Simulation summary

Formula & Space group & Method & Remark & E$_f$ [eV/atom] \\
\hline
gallium aluminum phosphide (Ga$_5$AlP$_6$) & C222, orthorhombic & HSE06 & - & -0.55 \\
Rb2CdZnP2 & P-6m2 & r2SCAN & - & -0.47 \\
ordered CdSe$_{0.6}$Te$_{0.4}$ & Imm2, orthorhombic & PBEsol+D3(BJ) & doubtful: it includes the strain energy of another functional's geometry & -0.37 \\
lanthanum gold oxide (La$_4$Au$_2$O) & I4/mmm, tetragonal & HSE06 & - & -1.29 \\
ordered Mg$_{0.25}$Cd$_{0.25}$Zn$_{0.5}$Se & P-42m, tetragonal & mBEEF & - & -0.88 \\
Ti2CSn & R-3m & vdW-DF2 & - & -0.59 \\
barium zinc bismuth bromide (BaZnBiBr) & R-3m, rhombohedral & r2SCAN & - & -1.23 \\
NbMoRhAl5 & Pmm2 & MACE-MPA-0 (machine-learned potential) & - & -0.43 \\